## wurtzite MgSe in P63mc
Boltzmann equation in r²SCAN results
relative coherence contribution to the lattice thermal conductivity at 300 K (BTE, r2SCAN): 0.15 %
κL anisotropy (max/min) at 300 K from the r²SCAN phonon BTE: 1.17
lattice thermal conductivity along the least conductive direction at 300 K (BTE, r2SCAN): 23.59 W m⁻¹ K⁻¹
r2SCAN BTE mode-averaged phonon linewidth normalized by frequency at 300 K: 0.73 %
average lattice thermal conductivity at 300 K from the Boltzmann transport equation with r2SCAN: 24.89 W m⁻¹ K⁻¹
r²SCAN κl,avg at T = 300 K and grain size d = 20 nm: 5.22 W m⁻¹ K⁻¹

## ordered ZnSn0.5Si0.5As2 in No. 82
Boltzmann equation in r²SCAN results
relative coherence contribution to the lattice thermal conductivity at 300 K (BTE, r2SCAN): 0.60 %
κL anisotropy (max/min) at 300 K from the r²SCAN phonon BTE: 1.03
lattice thermal conductivity along the least conductive direction at 300 K (BTE, r2SCAN): 14.60 W m⁻¹ K⁻¹
r2SCAN BTE mode-averaged phonon linewidth normalized by frequency at 300 K: 0.63 %
mean phonon thermal conductivity at 300 K calculated with the r2SCAN functional: 14.9 W m⁻¹ K⁻¹

## ordered GeSe0.5S0.5 in No. 26
Boltzmann equation in r²SCAN+D4 results
relative coherence contribution to the lattice thermal conductivity at 300 K (BTE, r2SCAN): 2.00 %
average lattice thermal conductivity at 300 K from the Boltzmann transport equation with r2SCAN: 4.92 W m⁻¹ K⁻¹
mean relative phonon linewidth at 300 K (dispersion-corrected r2SCAN): 1.2 %
lattice thermal conductivity along the least conductive direction at 300 K (BTE, r2SCAN): 1.62 W m⁻¹ K⁻¹
r2SCAN+rVV10 anisotropy ratio (max/min) of the lattice thermal conductivity at 300 K: 5.98

## pyroxene NaGe2VO6
Boltzmann equation in r²SCAN results
relative coherence contribution to the lattice thermal conductivity at 300 K (BTE, r2SCAN): 11.00 %
r2SCAN BTE mode-averaged phonon linewidth normalized by frequency at 300 K: 2.20 %

## zinc-blende Ge0.5Si0.5
Boltzmann equation in r²SCAN+rVV10 results
relative coherence contribution to the lattice thermal conductivity at 300 K (BTE, r2SCAN): 0.24 %
κL anisotropy (max/min) at 300 K from the r²SCAN phonon BTE: 1.00
lattice thermal conductivity along the least conductive direction at 300 K (BTE, r2SCAN): 135.95 W m⁻¹ K⁻¹
r2SCAN BTE mode-averaged phonon linewidth normalized by frequency at 300 K: 0.16 %
average κ_lat (r2SCAN+vdW, 300 K): 135.9 W m⁻¹ K⁻¹

## B6As in No. 166
Boltzmann equation in r²SCAN results
relative coherence contribution to the lattice thermal conductivity at 300 K (BTE, r2SCAN): 0.14 %
κL,max/κL,min (r2SCAN, 300 K): 1.21
lattice thermal conductivity along the least conductive direction at 300 K (r2SCAN): 121.77 W m⁻¹ K⁻¹
r2SCAN average phonon linewidth-to-frequency ratio at 300 K: 0.2 %
average lattice thermal conductivity at 300 K from the Boltzmann transport equation with r2SCAN: 139.19 W m⁻¹ K⁻¹
experimental value: thermal conductivity = 1.2 W/(cm K) (single crystal, 298 K)

## Be2SnGeP4 in I-4
Boltzmann equation in r²SCAN results
relative coherence contribution to the lattice thermal conductivity at 300 K (BTE, r2SCAN): 0.15 %
κL anisotropy (max/min) at 300 K from the r²SCAN phonon BTE: 1.16
lattice thermal conductivity along the least conductive direction at 300 K (BTE, r2SCAN): 35.73 W m⁻¹ K⁻¹
r2SCAN BTE mode-averaged phonon linewidth normalized by frequency at 300 K: 0.26 %
average lattice thermal conductivity at 300 K from the Boltzmann transport equation with r2SCAN: 39.44 W m⁻¹ K⁻¹

## ZnBaO2 in No. 152
Boltzmann equation in r²SCAN results
relative coherence contribution to the lattice thermal conductivity at 300 K (BTE, r2SCAN): 9.33 %
κL anisotropy (max/min) at 300 K from the r²SCAN phonon BTE: 1.15
lattice thermal conductivity along the least conductive direction at 300 K (r2SCAN): 2.74 W m⁻¹ K⁻¹
r2SCAN BTE mode-averaged phonon linewidth normalized by frequency at 300 K: 3.16 %
average lattice thermal conductivity at 300 K from the Boltzmann transport equation with r2SCAN: 2.88 W m⁻¹ K⁻¹

## GaCdAgTe3 in No. 8
Boltzmann equation in r²SCAN+rVV10 results
relative coherence contribution to the lattice thermal conductivity at 300 K (BTE, r2SCAN): 4.38 %
κL anisotropy (max/min) at 300 K from the r²SCAN phonon BTE: 1.32
lattice thermal conductivity along the least conductive direction at 300 K (BTE, r2SCAN): 1.42 W m⁻¹ K⁻¹
r2SCAN BTE mode-averaged phonon linewidth normalized by frequency at 300 K: 3.45 %
average κ_lat (r2SCAN+vdW, 300 K): 1.6 W m⁻¹ K⁻¹

## SiN2 in No. 205
Boltzmann equation in r²SCAN results
relative coherence contribution to the lattice thermal conductivity at 300 K (BTE, r2SCAN): 0.37 %
κL anisotropy (max/min) at 300 K from the r²SCAN phonon BTE: 1.00
lattice thermal conductivity along the least conductive direction at 300 K (BTE, r2SCAN): 216.65 W m⁻¹ K⁻¹
r2SCAN BTE mode-averaged phonon linewidth normalized by frequency at 300 K: 0.14 %
mean phonon thermal conductivity at 300 K calculated with the r2SCAN functional: 216.7 W m⁻¹ K⁻¹

## Ga2TeSe2 in No. 109
Boltzmann equation in r²SCAN+rVV10 results
relative coherence contribution to the lattice thermal conductivity at 300 K (BTE, r2SCAN): 2.21 %
κL anisotropy (max/min) at 300 K from the r²SCAN phonon BTE: 1.04
lattice thermal conductivity along the least conductive direction at 300 K (BTE, r2SCAN): 3.01 W m⁻¹ K⁻¹
r2SCAN BTE mode-averaged phonon linewidth normalized by frequency at 300 K: 1.12 %
average lattice thermal conductivity at 300 K from the Boltzmann transport equation with r2SCAN: 3.10 W m⁻¹ K⁻¹

## MgGeAs2 in No. 122
Boltzmann equation in r²SCAN results
relative coherence contribution to the lattice thermal conductivity at 300 K (BTE, r2SCAN): 0.97 %
κL anisotropy (max/min) at 300 K from the r²SCAN phonon BTE: 1.12
lattice thermal conductivity along the least conductive direction at 300 K (BTE, r2SCAN): 15.24 W m⁻¹ K⁻¹
r2SCAN average phonon linewidth-to-frequency ratio at 300 K: 0.6 %
mean phonon thermal conductivity at 300 K calculated with the r2SCAN functional: 15.85 W m⁻¹ K⁻¹